SbBN2 (space group R3m) | LDA | mean atomic volume: 10.5 A^3/atom
Li2Pt (space group P63/mmc) | revPBE | electronic density of states near the Fermi level (within about 0.2 eV): 0.150 states/eV per atom
GaAlAsSb (space group R3m), +2% (10-10) biaxial strain | GW (G0W0@PBE) | calculated minimum vertical band gap: 0.833 eV
GaAl2AsSb2 (space group P3m1), -1.5% (0001) biaxial strain | LDA | frequency of the lowest Γ-point optical mode (negative values denote imaginary frequencies): 45.02 cm⁻¹
Sn3S5Se (space group P3m1), +2% uniaxial strain along [11-20] | PBE0@PBE | calculated minimum vertical band gap: 2.499 eV
α-MnTe (space group P63/mmc), +0.8% (0001) biaxial strain | HSE06 | maximum local spin moment: 4.402 μ_B [measured: unstrained MnTe (NiAs type, P63/mmc): ordered moment 5 μB (for Mn)]
B2NP (space group R3m), +1% (0001) biaxial strain | GGA-PBE | elastic strain energy: 2.770 meV atom⁻¹ | ⟨σ_∥⟩ (tension positive): 4.908 GPa
delta′-NbN (space group P63/mmc), -1% biaxial strain in the (0001) plane | GGA-PBEsol | strain perpendicular to the (0001) plane: 0.559 %